First-principles data

(2×1) Si(001) with H termination everywhere else, band of the bend of GeH bonded to Ge and two Si (2 modes per cell) at the reacting site after the step Ge2H6(g) → Ge2H5* + H* (at the two atoms of one dimer (bare Ge and bare Ge)), computational cell 2.4 nm² in area / r2SCAN+rVV10 (remark: not checked against measurements; the product may have lower forms) / out-of-plane IR intensity per cell: 0.9 km/mol
aqueous-phase Si–N bond scission in the SiCN cluster model Si(CH<sub>3</sub>)<sub>2</sub>(NH<sub>2</sub>)-NHSiH<sub>3</sub> by HO<sub>2</sub>⁻ without O–O cleavage in the anion, explicit solvation by 3 further H2O, 1 mol dm⁻³ etchant, associative mechanism as an alternative to the lowest route found / ωB97M-V/SMD//B3LYP-D4 (remark: this method missed its lab check; ωB97M-V's Si-N barriers are far below those from measured etch rates) / Gibbs free energy of activation ΔG‡ at 25 °C for the greatest climb from the reactants or any previously reached minimum: 82.2 kJ mol⁻¹
the gas-phase protolysis W(NH2)3Cl3 + NH3 → W(NH2)4Cl2 + HCl / r2SCAN-D4//ωB97X-D3(BJ) (remark: the same calculation in ωB97M-V missed its lab check on transition metals' reaction enthalpies) / 298 K reaction enthalpy: 55.7 kJ mol⁻¹
first intermediate in the aqueous cleavage of the Si-Si bond of SiH(SiH<sub>3</sub>)<sub>2</sub>-SiH<sub>3</sub> (a cluster model of silicon) by OH⁻, 4 further explicit waters, etchant at 1 mol/L, associative path; at this point: adduct / ωB97M-V/SMD//B3LYP-D4 / Si-Si Wiberg bond order (bond to the leaving group): 0.96 / IAO-derived charge of the silicon center: 0.26 e / net atomic charge of the leaving Si from IAO population analysis: 0.36 e / WBI of the newly formed Si–O bond: 0.35
PtCl2(CO)2* on Si-terminated PtSi(011) (b < a < c) at a preadsorbed Pt coverage of 17.7 nm⁻², 1.58 nm² of surface per periodic cell / rev-vdW-DF2 (remark: the surface itself rearranges; an adsorbed state may be short-lived) / shortest adsorbate-surface Pt-Pt bond length: 2.74 angstrom / shortest adsorbate-to-substrate C–Pt bond distance: 1.93 angstrom / shortest adsorbate-to-substrate Cl–Pt bond distance: 2.40 angstrom / longest intra-adsorbate Pt-C bond length: 2.10 angstrom / carbon–oxygen bond length in the adsorbate: 1.17 angstrom / longest intra-adsorbate Pt-Cl bond length: 2.43 angstrom
adsorbed Ag monomer at a type-B step (triangular microfacet) on Ru(0001) / RPBE (remark: the same calculation in r2SCAN+rVV10 missed its lab check on barriers) / E<sub>a</sub> for hopping on the upper terrace: 0.059 eV / energy barrier for hops parallel to the step, at its lower edge: 0.319 eV / step-descent barrier by hopping, from the upper step edge: 0.433 eV / ES barrier for descent by hopping, E<sub>saddle</sub>(step) − E<sub>saddle</sub>(terrace): 0.420 eV
α-quartz SiO<sub>2</sub>(10-10) with a vicinal silanol density of 7.6 nm⁻², etch step (*O)3SiF + HF(g) + HF(g) → (*O)2SiF2 + *OH + HF(g) (HF breaking the Si-O back bond, with a second HF as the proton's relay), simulation box with 1.31 nm² in-plane area / HSE06-D3(BJ)//r2SCAN+rVV10 (remark: the reference surface relaxed to a lower form) / lowest unoccupied energy level of the slab relative to vacuum after the reaction step and removal of any gaseous product: -1.96 eV
single Al adatom at a close-packed step of fcc Co(100) / transition-state theory on RPBE (remark: the same calculation in r2SCAN+rVV10 missed its lab check on barriers) / hop frequency per pathway on the terrace at 25 °C: 57000 s⁻¹ / hop frequency per pathway on the terrace at 100 °C: 2.3e+06 s⁻¹ / hop frequency per pathway on the terrace at 250 °C: 1.5e+08 s⁻¹ / hop frequency per pathway on the terrace at 400 °C: 1.6e+09 s⁻¹